First-principles data

- SnAg5 in C2/m, (010) surface plane, 8.8 Å film: r2SCAN+SOC DOS within ~0.2 eV of EF 0.239 states/eV per atom
- CuGaSn3O8 in Cm, neutral O vacancy (site 6 of 6), 26-atom cell: GGA-PBEsol average outward relaxation of the first-neighbor shell around the defect 0.025 angstrom, maximum host-atom displacement 0.323 angstrom
- TlMoOCl4 in C2: HSE06 hybrid DFT max. atomic spin moment ms 0.860 μ_B
- Al3Pt4Sc in R-3m, neutral platinum-on-scandium antisite, 32-atom cell, from the pure elements: r2SCAN meta-GGA formation enthalpy 2.46 eV
- Sn4Pt2Rh in R-3m, (10-11) surface plane, 3.6 Å film: r2SCAN+SOC (remark: doubtful: the k-mesh, or the interpolation on it, may be too coarse) work function φ 4.46 eV
- Ir4RuY5 in P4/mmm, (110) surface plane, 4.8 Å film: HSE06 hybrid DFT work function φ 3.19 eV
- CaZrO3 in Cmcm: r2SCAN+D3(BJ) formation energy from the elements -3.59 eV/atom [experiment: CaZrO3 (Pnma): formation enthalpy = -3.6625 eV/atom (298 K)]
- Cs2PbF2Cl2 in I4/mmm: PET-MAD-S 1.6 (machine-learned potential) (remark: without LO-TO splitting) maximum zone-center phonon frequency (no LO-TO splitting) 192 cm-1
- CoIr3 in P-6m2: PBEsol+SOC DOS within ~0.2 eV of EF 1.142 states/eV per atom, max. atomic spin moment ms 1.615 μ_B, maximum magnitude of the site-projected orbital moment 0.046 μ_B
- Al2GeSe in I-42d, (110) surface plane, 6.1 Å film: PET-OMAD-S+D3(BJ) (machine-learned potential) surface energy σ 0.91 J m⁻²
- ThSrBr6 in Pmma, 2D sheet, 2 layers: r2SCAN+D3(BJ) mean nearest-neighbor separation 3.043 angstrom, out-of-plane distance between the outermost atoms 21.53 angstrom, average spacing between neighboring layers 11.91 angstrom
- HfCo2Si2 in I4/mmm, zirconium atom occupying a hafnium lattice site, 1 in 5: r2SCAN+rVV10+SOC DOS within ~0.4 eV of EF 0.478 states/eV per atom
- Ga3AlBaO7 in P63: HSE06 hybrid DFT formation energy from the elements -2.43 eV/atom
- CaPbHf2O6 in Imm2, Ag substituting for Ca, 1 in 4: AM05 (remark: doubtful) net magnetic moment of the simulation cell (spin only) 0.003 μ_B, max. atomic spin moment ms 0.000 μ_B
- AlInAsSb in R3m, (11-20) surface plane, 8.6 Å film: DFT-LDA electron affinity (EA) 4.08 eV
- OsTlO3 in R-3, (11-20) surface, 5.4 Å film: HSE06 hybrid DFT electron affinity (EA) 3.28 eV